Simulation summary

According to HSE06 (relaxed in HSE06), O interstitial in amorphous In-Zn-O (In:Zn = 1:3) (at a site where it rests at charge 0 as a peroxide ion, with O bonded to Zn at 1.94 Å, Zn at 2.09 Å, In at 2.42 Å, and O bonded to Zn at 2.01 Å, In at 2.16 Å, Zn at 2.50 Å) (remark: a learned potential made the glass; not checked against measurements, and a related check on crystals missed; one site in one model) has a (0/1-) level's depth below the conduction band minimum of 0.13 eV, a (1-/2-) level's depth below the conduction band minimum of 0.62 eV, a (0/2-) level relative to the valence band maximum of 1.64 eV, a (0/1-) level relative to the valence band maximum of 1.89 eV and a (1-/2-) level relative to the valence band maximum of 1.40 eV.
According to DFT (r2SCAN), one H atom captured in an O vacancy in a-InGaZnO_x (In:Ga:Zn = 5:1:3) (mean across sites) (remark: a learned potential made the glass; not checked against measurements; the RPA puts such levels lower in energy; leaves out sites that trap nothing, so probably too deep for the whole film; some of its traps are shallow in r2SCAN, and may ionise in a larger cell) has a (1+/1-) level's depth below the conduction band minimum of -1.15 eV and an energy of the conduction band minimum relative to the (+1/-1) transition level, after any downhill hop at each charge of -1.39 eV.
At the HSE06 (relaxed in HSE06) level, O_i defect in amorphous In-Ga-Zn oxide, cation ratio In:Ga:Zn = 1:1:2 (site with a peroxide configuration at q = 0, O–Ga = 1.93 Å and O–In = 2.19 Å on one O, O–In = 2.07 Å and O–Zn = 2.20 Å on the other) (remark: a learned potential made the glass; not checked against measurements, and a related check on crystals missed; one site in one model) shows a (0/1-) level's depth below the conduction band minimum of 0.72 eV, a (1-/2-) level's depth below the conduction band minimum of 1.20 eV, a (0/2-) level relative to the valence band maximum of 1.59 eV, a (0/1-) level relative to the valence band maximum of 1.83 eV and a (1-/2-) level relative to the valence band maximum of 1.35 eV.
At the hybrid DFT (HSE06) level, a substitutional fluorine impurity (F_O) in an amorphous oxide of Ga and Zn in the atomic ratio 5:1 (at an O site with original Ga–O bond lengths of 1.85, 1.85 and 1.89 Å) (remark: a learned potential made the glass; not checked against measurements; one site in one model; the ion has left its site, so it's more like an interstitial near a neutral vacancy; a lower form of another sort isn't counted) shows a (1+/1-) level's depth below the conduction band minimum of 0.31 eV.
According to HSE06 (relaxed in HSE06), O_i in amorphous InGaZnO4 with a low mass density of 4.75 g/cm³ (site with a peroxide configuration at q = 0, O–Zn = 2.01 Å and O–In = 2.25 Å on one O, O–Ga = 1.90 Å and O–In = 2.27 Å on the other) (remark: a learned potential made the glass; not checked against measurements, and a related check on crystals missed; the RPA puts such levels lower in energy; one site in one model) has a (0/2-) level's depth below the conduction band minimum of 1.02 eV.
At the HSE06 (relaxed in HSE06) level, a substitutional nitrogen impurity (N_O) in an amorphous oxide of In and Zn in the atomic ratio 1:1 (at an O site with original In–O bond lengths of 2.08, 2.12 and 2.15 Å) (remark: a learned potential made the glass; not checked against measurements, and a related check on crystals missed; the RPA puts such levels lower in energy; one site in one model; may include the glass's own relaxation; includes a lasting rearrangement of the glass) shows a (1+/1-) level's depth below the conduction band minimum of 0.90 eV.
According to DD-PBE0, N on O's site in amorphous In-Ga oxide (In:Ga = 3:1) (at an O site originally bonded to Ga at 1.81 Å, Ga at 1.99 Å, In at 2.10 Å) (remark: a learned potential made the glass; not checked against measurements, and a related check on crystals missed; a single hole may be bound too weakly; one site in one model; includes a lasting rearrangement of the glass) has a (0/1-) level's depth below the conduction band minimum of 1.05 eV and a (0/1-) level relative to the valence band maximum of 1.97 eV.
At the DFT (r2SCAN) level, H_i in a-Ga2O3 (180-atom supercell, sample 3) (remark: a learned potential made the glass; not checked against measurements; the RPA puts such levels lower in energy) shows a (+1/-1) CTL below the CBM (minimum-energy site for each charge, hydridic H only at -1) of -0.50 eV and a (+1/-1) charge transition level below the conduction band minimum, between the most stable site of each charge state of -0.37 eV.
According to HISS, a substitutional chlorine impurity (Cl_O) in an amorphous oxide of Ga and Zn in the atomic ratio 1:1 (on a threefold-coordinated O site with Ga (1.83, 1.84 Å) and Zn (1.98 Å) neighbors in the pristine host) (remark: a learned potential made the glass; not checked against measurements; one site in one model; the ion has left its site, so it's more like an interstitial near a neutral vacancy) has a (1+/1-) level's depth below the conduction band minimum of 0.41 eV.
At the dielectric-dependent range-separated hybrid r2SCAN level, h-BN (monolayer, free-standing), defect: As_N (remark: the conduction band edge is a weakly bound state; such values missed their lab check) shows a (1+/0) level's depth below the conduction band minimum of 7.18 eV and a (0/1-) level's depth below the conduction band minimum of 0.59 eV.
According to DFT (r2SCAN), fluorine incorporated in place of oxygen in an amorphous oxide of In, Ga and Zn in the atomic ratio 1:3:6 (on a threefold-coordinated O site with Ga (1.82, 1.90 Å) and Zn (2.02 Å) neighbors in the pristine host) (remark: a learned potential made the glass; not checked against measurements; one site in one model; in a larger cell the conduction band may take its electrons; a lower form of another sort isn't counted) has a (1+/1-) level's depth below the conduction band minimum of -0.73 eV.
According to HSE06 (relaxed in HSE06), interstitial O in amorphous In-Ga oxide (In:Ga = 1:5) (at a site where it rests at charge 0 as a peroxide ion, with O bonded to Ga at 1.95 Å, Ga at 1.98 Å, and O bonded to Ga at 1.92 Å, In at 2.58 Å) (remark: a learned potential made the glass; not checked against measurements, and a related check on crystals missed; one site in one model) has a (0/1-) level's depth below the conduction band minimum of 1.40 eV, a (1-/2-) level's depth below the conduction band minimum of 1.79 eV, a (0/2-) level relative to the valence band maximum of 1.57 eV, a (0/1-) level relative to the valence band maximum of 1.76 eV and a (1-/2-) level relative to the valence band maximum of 1.38 eV.
According to hybrid DFT (HSE06), a substitutional nitrogen impurity (N_O) in an amorphous oxide of In and Zn in the atomic ratio 5:1 (where the host O had one 1.93 Å bond to Zn and two bonds to In of 2.10 and 2.14 Å) (remark: a learned potential made the glass; not checked against measurements, and a related check on crystals missed; the RPA puts such levels lower in energy; one site in one model) has a (1+/1-) level's depth below the conduction band minimum of -0.17 eV.
At the DFT (r2SCAN) level, nitrogen incorporated in place of oxygen in an amorphous oxide of In, Ga and Zn in the atomic ratio 10:1:1 (where the host O atom was bonded to Zn at 2.09 Å and to In at 2.08, 2.11 and 2.52 Å) (remark: a learned potential made the glass; not checked against measurements, and a related check on crystals missed; the RPA puts such levels lower in energy; one site in one model; may include the glass's own relaxation) shows a (1+/1-) level's depth below the conduction band minimum of 0.21 eV.
At the DFT (r2SCAN) level, a substitutional nitrogen impurity (N_O) in an amorphous oxide of Ga and Zn in the atomic ratio 2:1 (on a threefold-coordinated O site with Ga (1.81, 1.88 Å) and Zn (1.99 Å) neighbors in the pristine host) (remark: a learned potential made the glass; not checked against measurements, and a related check on crystals missed; the RPA puts such levels lower in energy; one site in one model) shows a (1+/1-) level's depth below the conduction band minimum of 1.04 eV.
According to HSE06 (relaxed in HSE06), oxygen vacancy in amorphous indium–gallium–zinc oxide (In:Ga:Zn atomic ratio 1:4:1) (sample average) (remark: a learned potential made the glass; not checked against measurements; the RPA puts such levels lower in energy) has a (+2/0) charge transition level below the conduction band minimum, between the most stable site of each charge state of 0.14 eV.
According to HISS, O_i defect in amorphous In-Ga-Zn oxide, cation ratio In:Ga:Zn = 4:1:1 (site whose q = 0 optimized structure is a peroxide, cation distances 2.16 and 2.18 Å (both In) for one O, 2.07 Å (Zn), 2.32 Å (In) and 2.40 Å (In) for the other) (remark: a learned potential made the glass; not checked against measurements, and a related check on crystals missed; one site in one model) has a (0/2-) level's depth below the conduction band minimum of 1.36 eV and a (0/2-) level relative to the valence band maximum of 1.90 eV.
At the HISS level, O interstitial in amorphous In-Zn-O (In:Zn = 1:5) (peroxide dumbbell when relaxed at charge 0, O–Zn 2.05 Å and O–In 2.39 Å at one end, O–Zn 2.03/2.22 Å at the other) (remark: a learned potential made the glass; not checked against measurements, and a related check on crystals missed; a single hole may be bound too weakly; one site in one model) shows a (0/1-) level's depth below the conduction band minimum of 0.15 eV, a (1-/2-) level's depth below the conduction band minimum of 1.47 eV, a (0/1-) level relative to the valence band maximum of 2.62 eV and a (1-/2-) level relative to the valence band maximum of 1.31 eV.
According to DD-PBE0, a substitutional nitrogen impurity (N_O) in an amorphous oxide of Ga and Zn in the atomic ratio 1:5 (at an O position whose bonds to Zn were 1.93, 1.95, 1.95 and 2.02 Å long before the defect was created) (remark: a learned potential made the glass; not checked against measurements, and a related check on crystals missed; a single hole may be bound too weakly; one site in one model) has a (1+/0) level's depth below the conduction band minimum of 1.97 eV, a (0/1-) level's depth below the conduction band minimum of 1.62 eV, a (1+/0) level relative to the valence band maximum of 1.59 eV and a (0/1-) level relative to the valence band maximum of 1.94 eV.
At the DFT (r2SCAN) level, Cl on O's site in amorphous In-Ga-Zn oxide (In:Ga:Zn = 1:2:1) (at an O site originally bonded to Ga at 1.84 Å, Ga at 1.93 Å, In at 2.10 Å, Zn at 2.30 Å) (remark: a learned potential made the glass; not checked against measurements; one site in one model; in a larger cell the conduction band may take its electrons; the ion has left its site, so it's more like an interstitial near a neutral vacancy; includes a lasting rearrangement of the glass) shows a (1+/1-) level's depth below the conduction band minimum of -0.67 eV.
According to DFT (r2SCAN), O_i defect in amorphous In-Ga-Zn oxide, cation ratio In:Ga:Zn = 3:2:1 (at a site where it rests at charge 0 as a peroxide ion, with O bonded to Ga at 1.91 Å, In at 2.16 Å, and O bonded to Zn at 1.98 Å, Ga at 2.01 Å) (remark: a learned potential made the glass; not checked against measurements, and a related check on crystals missed; the RPA puts such levels lower in energy; one site in one model) has a (0/2-) level's depth below the conduction band minimum of 0.76 eV.
According to HISS, O interstitial in amorphous In-Zn-O (In:Zn = 2:1) (at a site where it rests at charge 0 as a peroxide ion, with O bonded to Zn at 2.03 Å, In at 2.18 Å, Zn at 2.44 Å, and O bonded to Zn at 2.09 Å, In at 2.28 Å, In at 2.56 Å) (remark: a learned potential made the glass; not checked against measurements, and a related check on crystals missed; a single hole may be bound too weakly; one site in one model) has a (0/1-) level's depth below the conduction band minimum of 0.23 eV, a (1-/2-) level's depth below the conduction band minimum of 1.18 eV, a (0/1-) level relative to the valence band maximum of 2.60 eV and a (1-/2-) level relative to the valence band maximum of 1.66 eV.
At the hybrid DFT (HSE06) level, nitrogen incorporated in place of oxygen in an amorphous oxide of In, Ga and Zn in the atomic ratio 2:3:1 (on a threefold-coordinated O site with Ga (1.83, 1.87 Å) and In (2.16 Å) neighbors in the pristine host) (remark: a learned potential made the glass; not checked against measurements, and a related check on crystals missed; a single hole may be bound too weakly; one site in one model) shows a (1+/0) level's depth below the conduction band minimum of 1.05 eV, a (0/1-) level's depth below the conduction band minimum of 1.23 eV, a (1+/0) level relative to the valence band maximum of 1.48 eV and a (0/1-) level relative to the valence band maximum of 1.29 eV.
According to hybrid DFT (HSE06), a substitutional fluorine impurity (F_O) in an amorphous oxide of In and Ga in the atomic ratio 1:1 (on a threefold-coordinated O site with Ga (1.84, 1.84 Å) and In (2.18 Å) neighbors in the pristine host) (remark: a learned potential made the glass; not checked against measurements; one site in one model) has a (1+/1-) level's depth below the conduction band minimum of -0.65 eV.
At the DD-PBE0 level, O interstitial in amorphous In-Zn-O (In:Zn = 1:2) (at a site where it rests at charge 0 as a peroxide ion, with O bonded to Zn at 1.97 Å, In at 2.09 Å, and O bonded to Zn at 2.06 Å, Zn at 2.12 Å, Zn at 2.18 Å) (remark: a learned potential made the glass; not checked against measurements, and a related check on crystals missed; one site in one model) shows a (0/2-) level's depth below the conduction band minimum of 0.72 eV and a (0/2-) level relative to the valence band maximum of 1.97 eV.
At the HSE06 (relaxed in HSE06) level, nitrogen incorporated in place of oxygen in an amorphous oxide of In, Ga and Zn in the atomic ratio 2:2:1 (at an O site with original In–O bond lengths of 2.05, 2.07 and 2.14 Å) (remark: a learned potential made the glass; not checked against measurements, and a related check on crystals missed; the RPA puts such levels lower in energy; one site in one model) shows a (1+/1-) level's depth below the conduction band minimum of 0.69 eV.
According to HISS, an O vacancy holding one H in amorphous Ga-Zn oxide (Ga:Zn = 1:2) (mean over sites) (remark: a learned potential made the glass; not checked against measurements; some of its traps are shallow in r2SCAN, and may ionise in a larger cell) has a (1+/1-) level's depth below the conduction band minimum of -0.10 eV and an energy of the conduction band minimum relative to the (+1/-1) transition level, after any downhill hop at each charge of -0.15 eV.
At the DFT (r2SCAN) level, O_i defect in amorphous In-Ga-Zn oxide, cation ratio In:Ga:Zn = 1:3:2 (site hosting a peroxide anion at net defect charge 0, cation–O distances 1.87 Å (Ga), 2.06 and 2.44 Å (both Zn) for one atom, 1.94 and 1.99 Å (both Zn) for the other) (remark: a learned potential made the glass; not checked against measurements, and a related check on crystals missed; the RPA puts such levels lower in energy; one site in one model) shows a (0/2-) level's depth below the conduction band minimum of 0.91 eV.
At the HISS level, self-trapped holes (a peroxide at charge +2) in amorphous In-Ga oxide (In:Ga = 1:2) (on atoms within a few Å of an O site at the top of the valence band, originally bonded to Ga at 1.84 Å, Ga at 1.88 Å, Ga at 1.96 Å) (remark: a learned potential made the glass; not checked against measurements, and a related check on crystals missed; a single hole may be bound too weakly; one site in one model) shows a (2+/1+) level's depth below the conduction band minimum of 1.77 eV, a (1+/0) level's depth below the conduction band minimum of 3.05 eV, a (2+/1+) level relative to the valence band maximum of 2.23 eV and a (1+/0) level relative to the valence band maximum of 0.96 eV.